First-principles data

ScBN₂ [I4₁/amd], pressure: 5 GPa | PET-OMAD-S (machine-learned potential) | enthalpy relative to the P3m1 phase -81.85 meV per atom